TaNiPdPt (I-4m2); DFT (r2SCAN); PDOS(EF) of tantalum 5d orbitals per eV per atom of Ta: 0.49; PDOS(EF) of nickel 3d orbitals per eV per atom of Ni: 0.48; PDOS(EF) of palladium 4d orbitals per eV per atom of Pd: 0.11; PDOS(EF) of platinum 5d orbitals per eV per atom of Pt: 0.13